Calculated properties

Calculations on ZrCrSb [Pnma, No. 62] with MACE-MPA-0 (machine-learned potential) yield a shear modulus (Hill average) of 32.28 GPa, a Young's modulus (Hill average) of 88.18 GPa, a Poisson's ratio (Hill average) of 0.366, a longitudinal speed of sound in a polycrystal of 4.529 km/s, a transverse speed of sound in a polycrystal of 2.084 km/s and an elastic Debye temperature of 258.7 K.

Calculations on TiAl3-type Pd3In [I4/mmm, No. 139] with PET-OMat-S (machine-learned potential) yield a shear modulus (Hill average) of 44.45 GPa, a Young's modulus (Hill average) of 120.6 GPa, an elastic constant C11 of 186.0 GPa, an elastic constant C12 of 100.8 GPa, an elastic constant C13 of 129.8 GPa and an elastic constant C33 of 172.6 GPa.

Calculations on Au4Zn4Ge [I4/mmm, No. 139] with MACE-MPA-0 (machine-learned potential) yield a shear modulus (Hill average) of 3.78 GPa, a Young's modulus (Hill average) of 11.20 GPa, an elastic constant C11 of 101.5 GPa, an elastic constant C12 of 100.9 GPa, an elastic constant C13 of 88.85 GPa and an elastic constant C33 of 116.4 GPa.

With DFT-PBEsol, we obtain for ordered In0.5Al0.5As0.5Sb0.5 [Pmc2_1, No. 26] a shear modulus (Hill average) of 27.01 GPa, a Young's modulus (Hill average) of 69.54 GPa, a Poisson's ratio (Hill average) of 0.287, a Vickers hardness (empirical estimate) of 4.078 GPa and a longitudinal speed of sound in a polycrystal of 4.279 km/s.

With DFT-PBEsol, we obtain for CsNa2Bi [Fm-3m, No. 225] a shear modulus (Hill average) of 8.42 GPa, a Young's modulus (Hill average) of 21.63 GPa, an elastic constant C11 of 33.52 GPa, an elastic constant C12 of 8.30 GPa, an elastic constant C44 of 6.39 GPa and a longitudinal speed of sound in a polycrystal of 2.411 km/s.

With PET-MAD-S 1.6 (machine-learned potential), we obtain for CsZnBiBr6 [P-31c] a shear modulus (Hill average) of 5.57 GPa, a Young's modulus (Hill average) of 15.12 GPa, an elastic constant C11 of 28.81 GPa, an elastic constant C12 of 15.74 GPa, an elastic constant C13 of 12.91 GPa and an elastic constant C33 of 21.02 GPa.

With SevenNet-l3i5 (machine-learned potential), we obtain for Ru4Ir5 [I4/mmm, No. 139] a shear modulus (Hill average) of 123.4 GPa, a Young's modulus (Hill average) of 331.2 GPa, an elastic constant C11 of 552.1 GPa, an elastic constant C12 of 190.0 GPa, an elastic constant C13 of 300.1 GPa and an elastic constant C33 of 455.2 GPa.

With SevenNet-0 (machine-learned potential), we obtain for K2Al2O2TeS [Pmm2] a shear modulus (Hill average) of 9.14 GPa, a Young's modulus (Hill average) of 25.40 GPa, a Poisson's ratio (Hill average) of 0.390, a longitudinal speed of sound in a polycrystal of 4.140 km/s, a transverse speed of sound in a polycrystal of 1.762 km/s and an elastic Debye temperature of 209.0 K.